Calculated properties

* H atom in an interstitial position near the boundary between orthorhombic Hf0.5Zr0.5O2(100) and amorphous SiO2, amorphous SiO2 layer, 2.8 Å away from interface 2, bonded to 1 oxygen when the charge is +1, and to 1 silicon and 1 zirconium when it is -1: TASK (remark: one site in one model; its depth differs with its charge; the same calculation in HSE06 missed its lab check) ε(+1/-1) − E_VBM (orthorhombic Hf0.5Zr0.5O2) 3.16 eV